First-principles data

Nb (100) on top of Gd3NbO7 (010) by r2SCAN+rVV10 => shortest film–substrate distance 2.11 angstrom, interface dipole Δ 0.0708 eV
RuAl (100) on top of KPrTe2 (10-14) by r2SCAN+rVV10 => shortest film–substrate distance 2.63 angstrom, interface dipole Δ 1.22 eV
Fm-3m Cu(100) on Cmcm AgCuS(010) by r2SCAN+rVV10 => shortest film–substrate distance 2.31 angstrom, interface dipole Δ -0.826 eV
TiN (100) on top of AlGa3N4 (010) [wurtzite (11-20)] by r2SCAN+rVV10 => shortest film–substrate distance 2.00 angstrom, interface dipole Δ -1.18 eV